Computed values

Crystal & Space group & Case & experiment & Theory & Result \\
\hline
Re7CN2 & P-6m2, no. 187 & - & - & PBEsol & E_form -0.13 eV per atom \\
Ga2S3 & P21 & - & Ga2S3 (Cc): cohesive energy 3.92 eV per atom (heats of formation); Ga2S3 (α, monoclinic, Cc): density 3.74 g/cm³ & r2SCAN+rVV10 & density ρ 3.20 g/cc; energy relative to competing phases 26 meV/atom; E_coh 3.85 eV per atom \\
LiCa3AlAs2Se2 & P2/m, no. 10 & - & - & DD-r2SCANH with spin-orbit coupling & calculated E_g 2.08 eV \\
K3WO5 & Pnma, no. 62 & - & - & r2SCAN+U & shear modulus 13 GPa; modulus of elasticity in tension 34 GPa \\
potassium nitrate (KNO3) & Pmmn, no. 59 & (121) face & - & r2SCAN+rVV10 & surface energy σ 0.31 J/m^2 \\
Lu2Zr11C12 & P-3, no. 147 & ion: H, by: interstitial, directions: 1 & - & a learned potential (on structures that it relaxed and DFT didn't) & hydrogen interstitial migration energy along the most favorable pathway (machine-learning potential) 2.39 eV \\
arsenic pentoxide (As2O5) & P41212, no. 92 & (101) face & - & r2SCAN+rVV10 & surface energy σ 0.96 J/m^2 \\
TaGaAs & P4/nmm, no. 129 & - & - & RPA on RPBE's orbitals, for r2SCAN's lowest face & RPA surface energy 1.17 J/m^2 \\